4H-SiC [P63mc], Mg on Si's site next to P on C's site, 4H polytype, charge +1, spin 1, on the quasi-cubic site of C and the quasi-cubic site of Si, about Cs symmetry, nucleus: Si with 4 C at 1.86 to 1.92 Å, 1.89 Å from the atom with the most spin, mean of 2 alike
functional: DFT-HSE06
∫(ρ↑ − ρ↓) dV over the atom's Voronoi cell: 0.012 electrons
s contribution to the site's PAW-sphere spin magnetisation: -0.003 electrons
p-projected spin magnetization within the atom's PAW sphere: -0.003 electrons
N$_d$↑ − N$_d$↓ in the atom's PAW sphere: 0.011 electrons

m-hafnium dioxide, $\mathrm{F_{i}}$–$\mathrm{Ti_{Hf}}$ complex, charge -2, spin 1/2, about C1 symmetry, nucleus: Hf with 7 O at 2.04 to 2.25 Å, 3.47 Å from the atom with the most spin
functional: DD-PBE0 on HSE06 geometries
∫(ρ↑ − ρ↓) dV over the atom's Voronoi cell: 0.002 electrons